Calculated properties

Crystal	Symmetry	System	Method	Remark	Result
orthorhombic Ag2GeTeSe2	Imm2, orthorhombic	-	Meep, on r2SCAN	-	365 nm extinction ratio as a wire-grid polarizer 20.3 dB; optical transmission through the wire-grid polarizer (WGP) at 365 nm 70 %
hexagonal Pt2Si	-	-	Meep, on r2SCAN	-	365 nm extinction ratio as a wire-grid polarizer 25.8 dB; optical transmission through the wire-grid polarizer (WGP) at 365 nm 65 %
orthorhombic Ag3Pd4	Immm, orthorhombic	-	Meep, on r2SCAN	-	365 nm extinction ratio as a wire-grid polarizer 22.4 dB; optical transmission through the wire-grid polarizer (WGP) at 365 nm 65 %
tetragonal Ga6AgBa	P4/mmm, tetragonal	-	Meep, on r2SCAN	-	365 nm extinction ratio as a wire-grid polarizer 31.9 dB; optical transmission through the wire-grid polarizer (WGP) at 365 nm 71 %
tetragonal PbMgPr	I4/mmm, tetragonal	-	Meep, on r2SCAN	-	365 nm extinction ratio as a wire-grid polarizer 37.4 dB; optical transmission through the wire-grid polarizer (WGP) at 365 nm 64 %
hexagonal Ti4AlON2	P6_3/mmc, hexagonal	-	Meep, on r2SCAN	-	365 nm extinction ratio as a wire-grid polarizer 17.7 dB; optical transmission through the wire-grid polarizer (WGP) at 365 nm 62 %
tetragonal NbHfC2	I4_1/amd, tetragonal	-	Meep, on r2SCAN	-	365 nm extinction ratio as a wire-grid polarizer 32.6 dB; optical transmission through the wire-grid polarizer (WGP) at 365 nm 64 %
monoclinic Nb10LiO18	P2_1/c, monoclinic	-	Meep, on r2SCAN	-	365 nm extinction ratio as a wire-grid polarizer 11.7 dB; optical transmission through the wire-grid polarizer (WGP) at 365 nm 72 %
orthorhombic NiCoMg	Amm2, orthorhombic	-	Meep, on r2SCAN	-	365 nm extinction ratio as a wire-grid polarizer 22.4 dB; optical transmission through the wire-grid polarizer (WGP) at 365 nm 66 %
monoclinic Sn2CuAs3	Cc, monoclinic	gap: HSE06, wavelength: 365, period: 100, width: 30, height: 150	an index that was given by hand	with an index that was given by hand	365 nm extinction ratio as a wire-grid polarizer 29.8 dB; optical transmission through the wire-grid polarizer (WGP) at 365 nm 65 %; refractive index n of the film at 365 nm 2.57; imaginary part of the film's refractive index at 365 nm 2.57
chalcopyrite ZnGeSb2	-	-	Meep, on r2SCAN with the gap of HSE06	-	365 nm extinction ratio as a wire-grid polarizer 40.1 dB; optical transmission through the wire-grid polarizer (WGP) at 365 nm 61 %
orthorhombic AgPS	Pnma, orthorhombic	-	Meep, on r2SCAN+U with the gap of HSE06	-	365 nm extinction ratio as a wire-grid polarizer 15.8 dB; optical transmission through the wire-grid polarizer (WGP) at 365 nm 74 %
rhombohedral GaZnPS	R3m, rhombohedral	gap: G0W0, wavelength: 365, period: 100, width: 30, height: 150	Meep, on r2SCAN with the gap of G0W0 from r2SCAN	-	365 nm extinction ratio as a wire-grid polarizer 2.4 dB; optical transmission through the wire-grid polarizer (WGP) at 365 nm 93 %